Computed values

## Si2GeSn (R3m), C substituting for Sn (site 1 of 2), 1 in 8
HSE06 results
calculated gap between filled and empty levels: 0.056 eV

## Cr2Pt6B (Fm-3m), (111) surface, 4.6 Å film
optB86b-vdW+SOC results
work function: 5.5 eV

## rhombohedral lanthanum aluminum oxide (R$\bar{3}$c), Hg on the Al site ($\mathrm{Hg_{Al}}$), 1-in-14 replacement
HSE06 results
calculated widest gap near the Fermi level: 3.959 eV
calculated gap between filled and empty levels: 0.757 eV
net spin moment of the cell: 1 μB
largest spin moment on one atom: 0.247 μB
lab value: undoped LaAlO3 (perovskite, R-3c): band gap = 5.6 eV

## PdPtCuAl (Fmmm)
optB88-vdW results
density of states within about 0.4 eV of the Fermi level: 0.269 states/eV per atom